crystal, system, theory, remark, result
WHCl₄ + H₂ → WH₂Cl₃ + HCl (gas-phase protonolysis), -, r²SCAN-D4//ωB97X-D3(BJ), the same calculation in ωB97M-V missed its lab check on transition metals' reaction enthalpies; a structure keeps a stray imaginary mode; strong spin-orbit coupling is left out, enthalpy change of the reaction at 298 K 78.1 kJ mol⁻¹
bare AlN(10-10), "ordered monolayer of the alcohol C8H18O (R-OH → RO* + H*, R = octyl, H* on a surface anion), 2.59 molecules per nm², 2 per cell", BEEF-vdW on rev-vdW-DF2 geometries, not checked against measurements, "ΔE_rxn per molecule (vs uncoated surface + gas, negative if favourable) -3.39 eV"